methylated amorphous SiO2 (a model of SiOCH), with 2.8 Si-CH3 and 1.4 OH per nm², (tert-butylimido)tris(dimethylamido)tantalum adsorbed on a full inhibitor layer of (dimethylamino)trimethylsilane (bound by SiMe3(NMe2) + H* → SiC3H9* + C2H7N; 0.7 per nm²), 1.45 nm² cell
functional: r2SCAN+rVV10
remark: not checked against measurements; one patch of a glass that a learned potential made; the slab may have a lower form
molecular adsorption energy (negative if bound): -0.93 eV